{"compound": "the reaction Zn(N(CH3)2)(C2H5)* → Zn(N(CH3)2)* + C2H5* on Mo(110)", "method": "harmonic transition-state theory on RPBE//rev-vdW-DF2", "log10 of the forward rate coefficient in s⁻¹ at 200 °C": 4.9, "log10 of the forward rate coefficient in s⁻¹ at 300 °C": 6.1, "log10 of the forward rate coefficient in s⁻¹ at 400 °C": 6.9, "log10 of the reverse rate constant in s⁻¹ at 300 °C, per site at unit coverages": 5.6, "log₁₀ of the surface reaction probability per collision from the gas phase at 300 °C": -0.2}
{"compound": "the reaction Ru(cyclo[C(CH2CH2)CHCHCHCHCH])(chd)* → Ru(chd)* + cyclo[C(CH2CH2)CHCHCHCHCH]* on Ru(10-15)", "system": "chd: 1,3-cyclohexadiene", "method": "harmonic transition-state theory on optB88-vdW//rev-vdW-DF2", "remark": "the same calculation in rev-vdW-DF2 missed its lab check on barriers; a bond is so stretched that an adsorbate may be little more than its pieces; no saddle, and the path may rise further", "log10 of the forward rate coefficient in s⁻¹ at 200 °C": 12.4, "log10 of the forward rate coefficient in s⁻¹ at 300 °C": 12.3, "log10 of the forward rate coefficient in s⁻¹ at 400 °C": 12.3}